Computed values

At the DFT-r2SCAN level, BaAl2Si3O4N4 [Cmc21] (remark: has imaginary modes) shows an electronic permittivity of 3.22, a refractive index of 1.79, a birefringence of 0.065, a reflectance below the gap of 0.081, an electronic polarisability of 18.7 Å³ per formula unit and a highest polar longitudinal frequency of 1081 cm-1.

At the DFT-r2SCAN level, orthorhombic In<sub>3</sub>TlF<sub>10</sub> [#51] (remark: has imaginary modes) shows an electronic permittivity of 2.55, a refractive index of 1.60, a birefringence of 0.005, a reflectance below the gap of 0.053, an electronic polarisability of 16.8 Å³ per formula unit and a highest polar longitudinal frequency of 587 cm-1.